Within r2SCAN+rVV10, the reaction [C4H7O]* + HfCp2Me2 → Me* + [C4H7O]Hf(C5H5)2Me* (HfCp2Me2 = bis(cyclopentadienyl)dimethylhafnium) at a full inhibitor layer of butanal (bound by butanal → C4H7O* + ½ H2; 3.8 per nm²) on clean (0001) surface of ruthenium (1.57 nm² cell) (remark: not checked against measurements) is found to have a transition-state energy (relative to the separated reactants) of 0.17 eV, an activation barrier (from the adsorbed state) of 0.90 eV and a reaction energy (from the separated reactants to the adsorbed products) of -0.85 eV. Within HSE06-D3(BJ)//r2SCAN+rVV10, the reaction HfCl4 → HfCl3* + Cl* at a full inhibitor layer of (dimethylamino)trimethylsilane (bound by SiMe3(NMe2) + H* → SiC3H9* + C2H7N; 2.8 per nm²) on native oxide of Co metal (wurtzite CoO(0001) model, 5.7 bridging OH groups per nm²) (1.40 nm² cell) (remark: not checked against measurements) is found to have a transition-state energy (relative to the separated reactants) of 0.94 eV, an activation barrier (from the adsorbed state) of 1.39 eV and a shift of the transition-state energy by the inhibitor (inhibited less uninhibited surface, each at its best site) of 3.91 eV.